Simulation summary

amorphous Ga2O3 (a-Ga2O3), Ga atom (bonded to 4 O and 1 H; to 4 O without the defect; 1.89 Å from the defect) at interstitial H (charge -1; as H on metal; nearest metals Ga at 1.7 Å, Ga at 1.9 Å, Ga at 2.8 Å, Ga at 3.2 Å and Ga at 3.3 Å) / LAK on r2SCAN geometries (remark: such values missed their lab check; a learned potential made the glass; usually not the lowest form at this charge) / C_Q(⁷¹Ga): 11.2 MHz